Calculated properties

compound & system & functional & remark & reaction energy of the ligand's uptake [eV] \\
\hline
six-coordinate site of α-AlF3(01-12) & reaction AlI2* + F* + SiI4(g) → AlI3* + SiFI3(g) at a top Al atom (originally bonded to 6 F), 1.92 nm² supercell & RPBE//r2SCAN+rVV10 & not checked against measurements; a state may be metastable & 1.06 \\
F-covered monoclinic HfO2(-111), 18.3 F atoms/nm² & reaction Hf(acac)* + F* + Sn(acac)2(g) → Hf(acac)2* + SnF(acac)(g) at a top Hf atom (originally bonded to 6 F; already out on the surface, 6.3 Å from its lattice site), 1.31 nm² cell of a rebuilt version of the surface & HSE06-D3(BJ)//r2SCAN+rVV10 & not checked against measurements; the surface has many rebuilt forms, and lower ones may exist; the surface is metastable, as it has a lower form & -1.05 \\
HfF4 (-111) surface & reaction Hf(CH3)2* + F* + Al(CH3)3(g) → Hf(CH3)3* + AlF(CH3)2(g) at a top Hf atom (originally bonded to 6 F), 1.78 nm² supercell & HSE06-D3(BJ)//r2SCAN+rVV10 & not checked against measurements & 0.92 \\
ScF3(100) surface at a six-coordinate site & reaction Sc* + TMEDA(g) → Sc(TMEDA)* (TMEDA = tetramethylethylenediamine) at a top Sc atom (originally bonded to 6 F), 1.62 nm² supercell & RPBE//r2SCAN+rVV10 & not checked against measurements & -0.56 \\